Simulation summary

When TiNbO4 (#22) is calculated with MACE-MPA-0 (machine-learned potential), the volume is 13 Å³/atom. We ran PBEsol on a neutral indium-on-aluminum antisite in Cu2InAlO4 (#10) (supercell of 32 atoms) and found that its mean outward shift of the defect site's first shell of neighbours is 0.203 Å and its largest shift of a host atom is 0.229 Å. We ran BLYP on Ta2TiC3 (#71) and found that its density of states within about 0.2 eV of the Fermi level is 0.316 states/eV per atom. When the (010) surface of Cd3HgS2Se2 (Cm) (4.3 Å film) is calculated with PET-OMAD-S+D3(BJ) (machine-learned potential), the surface energy is 0.5 J/m2.